[r2SCAN+rVV10] Fe3Bi2O7 (No. 4): largest atomic moment = 3.54 μB, magnetisation = 0.00 T, lead of parallel spins over the best other order = -185 meV per magnetic atom
[r2SCAN+U] Ti2CoO4 (No. 88): largest atomic moment = 2.47 μB, magnetisation = 0.15 T, lead of parallel spins over the best other order = -45 meV per magnetic atom
[r2SCAN+rVV10] SnNbF6 (C2/m): largest atomic moment = 0.52 μB, magnetisation = 0.00 T, lead of parallel spins over the best other order = -5 meV per magnetic atom
[DFT-r2SCAN] Cr7Ge (No. 123): largest atomic moment = 2.74 μB, magnetisation = 0.23 T, size of the spin polarisation at Fermi level = 88 %
[DFT-r2SCAN] Mo3Al4B2 (P2/c) (remark: the magnetic order is undecided): largest atomic moment = 0.14 μB, magnetisation = 0.01 T, size of the spin polarisation at Fermi level = 6 %, lead of parallel spins over the best other order = 2 meV per magnetic atom
[DFT-r2SCAN] Fe3Sc2Si3 (No. 229): largest atomic moment = 2.08 μB, magnetisation = 0.51 T, size of the spin polarisation at Fermi level = 50 %, lead of parallel spins over the best other order = 39 meV per magnetic atom
[DFT-r2SCAN] FeNb2 (No. 141): largest atomic moment = 2.40 μB, magnetisation = 0.55 T, size of the spin polarisation at Fermi level = 9 %, lead of parallel spins over the best other order = 7 meV per magnetic atom
[DFT-r2SCAN] AlMn3Y2 (No. 166): largest atomic moment = 3.91 μB, magnetisation = 0.00 T, size of the spin polarisation at Fermi level = 0.00 %, lead of parallel spins over the best other order = -138 meV per magnetic atom
[DFT-r2SCAN] Mg14AlCr3O48C14 (No. 146) (remark: the magnetic order is undecided): largest atomic moment = 2.27 μB, magnetisation = 0.05 T, lead of parallel spins over the best other order = -226 meV per magnetic atom
[DFT-r2SCAN] CoKCsH3 (No. 2) (remark: the magnetic order is undecided): largest atomic moment = 1.56 μB, magnetisation = 0.14 T, size of the spin polarisation at Fermi level = 100 %, lead of parallel spins over the best other order = 0.0 meV per magnetic atom
[DFT-r2SCAN] V5La2Ba3O15 (No. 123) (remark: the magnetic order is undecided): largest atomic moment = 1.17 μB, magnetisation = 0.00 T, size of the spin polarisation at Fermi level = 0.00 %
[r2SCAN+rVV10] FeIn2SiSe6 (P21212) (remark: the magnetic order is undecided): largest atomic moment = 3.33 μB, magnetisation = 0.00 T, lead of parallel spins over the best other order = -10 meV per magnetic atom